Simulation summary

Sr2HfSnO6 [I4/m, no. 87] by PBEsol → lowest optical phonon frequency at Γ (imaginary shown as negative) -73.61 1/cm, average high-frequency dielectric constant 4.264, n_avg (long-wavelength limit, mean over directions) 2.065, double refraction (ne − no) 0.031